crystal  space group  theory  elastic constant C44 [GPa]  Poisson's ratio (Hill average)  longitudinal speed of sound in a polycrystal [km/s]  transverse speed of sound in a polycrystal [km/s]  elastic Debye temperature [K]
AlB4Mo  P6/mmm  PET-OMat-S (machine-learned potential)  68.03  0.258  8.987  5.136  828.6
BBaCaFO3  P-6  SevenNet-l3i5 (machine-learned potential)  29.09  0.324  5.181  2.642  354.1